Simulation summary

| compound | space group | theory | result |
|---|---|---|---|
| La6GeS4 | Cmcm | r²SCAN+rVV10 | per-atom electron population of the occupied La(5d) states 2.1; barycentre of the filled part of the La 5d band referenced to the Fermi energy -2.74 eV; per-atom electron population of the occupied La(4f) states 0.2; barycentre of the filled part of the La 4f band referenced to the Fermi energy -2.28 eV; per-atom electron population of the occupied Ge(4s) states 1.4; barycentre of the filled part of the Ge 4s band referenced to the Fermi energy -7.91 eV |
| PtInGa | Pnma | r²SCAN | per-atom electron population of the occupied Ga(4s) states 1.2; barycentre of the filled part of the Ga 4s band referenced to the Fermi energy -6.53 eV; per-atom electron population of the occupied Ga(4p) states 2.0; barycentre of the filled part of the Ga 4p band referenced to the Fermi energy -3.73 eV |
| La5Zn2Ga5 | C2/m | r²SCAN | per-atom electron population of the occupied La(5d) states 2.2; barycentre of the filled part of the La 5d band referenced to the Fermi energy -1.68 eV; per-atom electron population of the occupied La(4f) states 0.1; barycentre of the filled part of the La 4f band referenced to the Fermi energy -1.06 eV; per-atom electron population of the occupied Zn(3d) states 9.9; barycentre of the filled part of the Zn 3d band referenced to the Fermi energy -7.36 eV |
| C20H15BrO3S | P21 | r²SCAN+rVV10 | per-atom electron population of the occupied S(3p) states 3.8; centre of gravity of the occupied S 3p states with respect to the top of the valence band -3.53 eV; per-atom electron population of the occupied Br(4p) states 5.0; centre of gravity of the occupied Br 4p states with respect to the top of the valence band -2.37 eV |